Simulation summary

formula; case; method; shortest bond length between an P atom of the adsorbate and an Zr atom of the surface [angstrom]; largest change in phosphorus-hydrogen bond length on adsorption [angstrom]
PH3 adsorbed on hydroxylated monoclinic ZrO2(-111), with 4.5 bridging OH per nm²; coverage 0.75 per nm², intact; r2SCAN+rVV10; 2.95; -0.009